Simulation summary

crystal; space group; system; functional; remark; defect formation energy [eV]
ordered Sn0.25Si0.25Ge0.5; Pmc21; neutral Si-on-Ge antisite (site 2 of 2), 32-atom supercell, referenced to the pure elements; LDA; doubtful: it includes the strain energy of another functional's geometry; 0.15
V13Pd3; Amm2; neutral vacant vanadium site (site 3 of 7), palladium-rich, 32 atoms/cell; PET-MAD-S 1.6 (machine-learned potential); -; 2.47
In5AlAs6; R3; neutral vacant As site (site 4 of 4), 48-atom supercell, referenced to the pure elements; r2SCAN+SOC; doubtful: it includes the strain energy of another functional's geometry; 2.98
ordered Sc0.4In0.4Ga0.2N; R-3m; neutral Sc-on-In antisite, 30-atom supercell, referenced to the pure elements; r2SCAN; -; -4.42